First-principles data

| Formula | Symmetry | Functional | Result |
|---|---|---|---|
| Pd3Ca3Ge | Cmcm | DFT-r2SCAN | electric field gradient Vzz at Ge 3.75 ×10²¹ V/m²; electric field gradient asymmetry η at the germanium nucleus 0.39; absolute value of eQV_zz/h at the germanium nucleus 17.8 MHz; Ge NQR frequency ν_NQR (highest line) 2.93 MHz |
| Sr5InAl8 | R-3m | DFT-r2SCAN | electric field gradient Vzz at In 2.38 ×10²¹ V/m²; electric field gradient asymmetry η at the indium nucleus 0.00; absolute value of eQV_zz/h at the indium nucleus 44.4 MHz; In NQR frequency ν_NQR (highest line) 7.39 MHz |
| ZnLuCsTeSe2 | Cmcm | r²SCAN+rVV10 | electric field gradient Vzz at Te -10.2 ×10²¹ V/m²; electric field gradient asymmetry η at the tellurium nucleus 0.80; electric field gradient Vzz at Se 14.6 ×10²¹ V/m²; electric field gradient asymmetry η at the selenium nucleus 0.23 |
| Al2ZnCu8 | P-1 | DFT-r2SCAN | electric field gradient Vzz at Zn 0.87 ×10²¹ V/m²; electric field gradient asymmetry η at the zinc nucleus 0.28; absolute value of eQV_zz/h at the zinc nucleus 2.57 MHz; Zn NQR frequency ν_NQR (highest line) 0.760 MHz; electric field gradient Vzz at Al 0.21 ×10²¹ V/m²; electric field gradient asymmetry η at the aluminum nucleus 0.79 |